First-principles data

Q: What does BEEF-vdW against the same mixture relaxed again give for hexagonal Sc₃Zr₂N (space group P6₃/mmc, #194) (compare: mixture)?
A: The formation energy from competing phases (BEEF-vdW) is 51 meV/atom.

Task: estimate the r²SCAN result for tetragonal Cu₂CdSiS₄ (space group I4̄2m, #121).
Answer: ρ_calc 4.31 g cm⁻³, energy above the convex hull of competing phases -16 meV/atom and cohesive energy E_c 3.81 eV atom⁻¹
When Cu2CdSiS4 (orthorhombic, Pmn21) is measured, the density is 4.27 g/cm³ (X-ray density).